{"compound": "Ca₂Au₇Zn", "space_group": "P-4m2", "method": "r²SCAN", "Im ε_inter at ħω = 0.5 eV": 86, "Im ε_inter at ħω = 0.75 eV": 40, "Im ε_inter at ħω = 1 eV": 29, "Im ε_inter at ħω = 1.25 eV": 20, "Im ε_inter at ħω = 1.5 eV": 15, "Im ε_inter at ħω = 2 eV": 10}
{"compound": "Y₃Ni₇Ge₄", "space_group": "C2/m", "method": "r²SCAN", "Im ε_inter at ħω = 0.5 eV": 82, "Im ε_inter at ħω = 0.75 eV": 47, "Im ε_inter at ħω = 1 eV": 35, "Im ε_inter at ħω = 1.25 eV": 28, "Im ε_inter at ħω = 1.5 eV": 22, "Im ε_inter at ħω = 2 eV": 18}